Simulation summary

At the PET-OMat-S (machine-learned potential) level, BiCuSr (#160) (remark: without LO-TO splitting) shows an ω_max(Γ) of 150 cm^-1.
At the r²SCAN+D3(BJ) level, W_Zr in K2NiF4-type ZrBa2O4 (1 in 5) (remark: doubtful: the run may have ended in a false, metastable or unconverged electronic or spin state) shows a theoretical widest DOS gap near the Fermi level EF of 2.467 eV and a theoretical highest occupied to lowest unoccupied eigenvalue gap of 0.000 eV.
According to r²SCAN+D3(BJ), Pd_Sn (site 2 of 2) in SnS2 (#166) (1 in 12) has a unit-cell edge length a of 3.648 angstrom, a unit-cell parameter c of 53.04 angstrom, a ⟨d⟩ from the doped site to its 6 NNs of 2.419 angstrom and a volume change per atom of -1.655 %.
According to r²SCAN+SOC, a (110)-oriented surface of ZnRuHf2 (#123) (11.4 Å film) has a surface formation energy of 1.94 J m⁻².
According to HSE06+D3(BJ), Pt5Se8Te2 (#156) has an average DOS within approximately ±0.4 eV of the Fermi level of 0.207 states/eV per atom.
At the DFT-PBEsol level, FeIrZr (#74) shows a magnetization M of 0.60 μ_B/atom.
According to r²SCAN+SOC, Cd2SrBa (#160) has an average DOS within approximately ±0.4 eV of the Fermi level of 0.893 states/eV per atom.
At the PET-OMAD-S (machine-learned potential) level, Ga7N3Sb4 (R3) shows a stiffness matrix element C44 of 32.42 GPa, a Γ-point frequency of the computational cell's topmost phonon branch of 502.5 cm^-1, a Poisson's ratio (Voigt–Reuss–Hill average) of 0.283, a vL (polycrystal) of 4.704 km/s, a polycrystalline transverse sound velocity of 2.588 km/s and an elastic Debye temperature θD of 320.4 K.
According to DFT-HSE06, Zr_Hf in Hf6CN (#163) (1 in 24) has a substitution energy E_sub of -0.01 eV.
According to N12, Ga_C in HgMnC4N4Se4 (#82) (1 in 8) has a net magnetic moment of the simulation cell (spin only) of 7 Bohr magnetons and a largest on-site spin moment of 4.167 Bohr magnetons.
At the DFT-PBEsol level, neutral Vac_O (site 2 of 3) in Ti3NbO8 (#12) (36-atom cell, from the pure elements) shows a formation energy of 5.25 eV.
At the SevenNet-0 (machine-learned potential) level, a (110)-oriented surface of AlCuPtMn (#216) (6.4 Å film) shows a surface formation energy of 1.27 J m⁻².
According to r²SCAN+SOC, Cu3AsS4 (#215) has an average DOS within approximately ±0.4 eV of the Fermi level of 0.344 states/eV per atom.
At the DFT-r2SCAN level, In_Al (next to 4 Al, 2 Nb and 6 Ti) in Al3NbTi2 (#65) (1 in 18) shows a substitution energy E_sub of 0.57 eV.
At the MACE-MPA-0+D3(BJ) (machine-learned potential) level, neutral Rb_i in AlRbCs2Cl6 (#225) (30-atom cell, from the pure elements) shows a formation energy of -0.34 eV.
At the DFT-PBEsol level, Li2H4O2BrI (#25) shows a unit-cell edge length a of 4.188 angstrom, a cell parameter along the b axis of 6.174 angstrom and a unit-cell parameter c of 5.292 angstrom.
According to DFT-PBEsol, MgCd2STe2 (Immm) has an average DOS within approximately ±0.4 eV of the Fermi level of 0.255 states/eV per atom, a G_Hill of 27.84 GPa, an aggregate Young's modulus Y (VRH) of 72.41 GPa, a Poisson's ratio (Voigt–Reuss–Hill average) of 0.301, a vL (polycrystal) of 3.995 km/s and a polycrystalline transverse sound velocity of 2.133 km/s.
At the WC level, neutral Vac_Ga (site 7 of 8) in Ga4N3As (#6) (32-atom cell, from the pure elements) (remark: doubtful: it includes the strain energy of another functional's geometry) shows a formation energy of 1.34 eV.
According to DFT-r2SCAN, Bi_Pb in PbHgNaSb (#216) (25% Bi) (remark: doubtful) has a net magnetic moment of the simulation cell (spin only) of 0.000 Bohr magnetons and a largest on-site spin moment of 0.000 Bohr magnetons.
According to PBEsol+D3(BJ), neutral Vac_Ga in GaP (#166) (28-atom cell, P-rich) (remark: doubtful: it includes the strain energy of another functional's geometry) has a formation energy of 2.69 eV.
At the DFT-r2SCAN level, a thin film exposing the (11-20) face of RbBS2 (about 8 Å thick, with Na for the outermost Rb) shows a theoretical Eg of 3.22 eV.
At the DFT-r2SCAN level, a neutral In vacancy (site 2 of 2) in Sc3In2Al3N8 (P3m1) (48-atom cell) shows a net magnetic moment of the simulation cell (spin only) of 3 Bohr magnetons and a largest on-site spin moment of 0.738 Bohr magnetons.
According to DFT (LDA), neutral Vac_Se in Cd2Mg2S3Se (#160) (32-atom cell, from the pure elements) (remark: doubtful: it includes the strain energy of another functional's geometry) has a formation energy of 2.97 eV.
According to DFT (LDA), the (100) surface of FeIr2Rh (I4/mmm) (7.6 Å film) has a vacuum work function of 5.17 eV.
According to DFT-HSE06, AlZr2HfC (#36) has an average DOS within approximately ±0.4 eV of the Fermi level of 0.466 states/eV per atom.
At the DFT-HSE06 level, a (110)-oriented surface of Pd4Cr (#87) (8.6 Å film) (remark: not the ground state) shows an average DOS within approximately ±0.2 eV of the Fermi level of 0.534 states/eV per atom, a spin polarization around the Fermi energy of 61.08 % and a largest on-site spin moment of 3.617 Bohr magnetons.
At the DFT-r2SCAN level, CoMnCrSi (#216) (remark: doubtful) shows a bulk elastic modulus of 186 GPa.
At the BEEF-vdW level, a (10-11)-oriented surface of CoRh4 (#166) (4.6 Å film) shows a vacuum work function of 5.15 eV.
According to MEAM (force field), the (10-11) surface of V5Co8 (R-3m) (11.8 Å film) has a surface formation energy of 2.28 J m⁻².
According to DFT-HSE06, MnSmSi (#129) has an average DOS within approximately ±0.2 eV of the Fermi level of 0.468 states/eV per atom, a spin polarization around the Fermi energy of 12.69 % and a largest on-site spin moment of 5.869 Bohr magnetons.
At the DFT-PBEsol level, In7Mg2Ba3 (#166) shows a mean atomic volume of 28.4 Å³ per atom.
At the DFT-r2SCAN level, Mo3As (#223) shows a Poisson's ratio (Voigt–Reuss–Hill average) of 0.329, a vL (polycrystal) of 6.157 km/s, a polycrystalline transverse sound velocity of 3.108 km/s and an elastic Debye temperature θD of 419.9 K.